DFT results

PBEsol gives a sheet of Mn2P2SeS5 (remark: not the ground state; doubtful: the cell and its end members may not have kept one structure) an energy of mixing from MnPSe3 and MnPS3 as such sheets of 2.597 meV/atom.

PBE gives a sheet of Mn2P2Se5S (remark: not the ground state; doubtful: it includes the strain energy of another functional's geometry) an energy of mixing from MnPSe3 and MnPS3 as such sheets of 3.768 meV/atom.